Simulation summary

- PbO (lead(II) oxide) [Pnma], under 1 GPa pressure: DFT-LDA (remark: without LO-TO splitting) highest optical phonon frequency at Γ 508 1/cm
- La2Se3 (lanthanum(III) selenide) [P-3m1]: DFT-LDA (remark: without LO-TO splitting) highest optical phonon frequency at Γ 179 1/cm